Formula; Symmetry; Case; Theory; Result
orthorhombic Mg2OS; Pmmn; +0.8% biaxial strain parallel to (001); r2SCAN+D3(BJ); mean atomic volume 13.7 Å³ per atom
rhombohedral Be2Cd2S3Te; R3m; -; GGA-PBEsol; E_form -0.59 eV/atom